| Formula | System | Functional | Result |
|---|---|---|---|
| gas-phase TaH3(CH3O)2···AlH3 adduct formed prior to ligand exchange to TaH4(CH3O) and AlH2(CH3O) | S = 0 | ωB97X-D3(BJ) | Ta-O distance (bond that the reaction breaks) 1.86 Å; Ta-O Mayer bond order (bond that the reaction breaks) 1.19; Al-H distance (bond that the reaction breaks) 1.69 Å; Al-H Mayer bond order (bond that the reaction breaks) 0.48; Ta-H distance (bond that the reaction forms) 1.94 Å; Ta-H Mayer bond order (bond that the reaction forms) 0.45 |
| transition state for anionic OH⁻ cleavage of the Ta-O bond in the Ta2O5 model cluster TaO(OH)2-OTaO(OH)2, in aqueous solution | 4 further explicit waters, etchant at 1 mol/L, hydrolysis; at this point: Ta-O breaks | B3LYP-D4/C-PCM | Ta-O distance (bond to the leaving group) 2.930 Å; magnitude of the imaginary frequency 69 cm-1 |